## Ga27As25N2 (P1, no. 1)
DFT-r2SCAN results
E_compound − E_competing phases: 54 meV per atom

## chalcopyrite SnCdP2 (I-42d, no. 122)
DFT-HSE06 results
calculated smallest direct gap: 1.15 eV
calculated band gap including spin-orbit coupling: 1.14 eV
experiment: band gap = 1.17 eV (chalcopyrite, direct, lowest interband transition A), band gap = 1.23 eV (77 K, direct, A transition, photoluminescence)

## MoRh7Se36Cl24 (P1, no. 1)
r2SCAN+rVV10 results
remark: the magnetic order is undecided
maximum on-site magnetic moment: 1.71 Bohr magnetons
μ_0M: 0.02 T
FM stabilisation energy against the most favourable competing order: 0.0 meV per magnetic atom

## Hf3Sr4O10 (I4/mmm, no. 139)
DFT-HSE06 results
calculated smallest direct gap: 5.53 eV